| Formula | System | Method | Defect's deepest level, from the nearer band edge [eV] | Defect's donor level, below the conduction-band bottom [eV] | Defect's acceptor level, above the valence-band top [eV] | Formation energy of interstitial H⁺ at the valence-band top [eV] |
|---|---|---|---|---|---|---|
| anti-Ruddlesden–Popper Ca4Bi2O | hydrogen interstitial defect | r²SCAN+rVV10, against HSE06's band edges | 0.32 | 1.10 | 0.32 | 1.34 |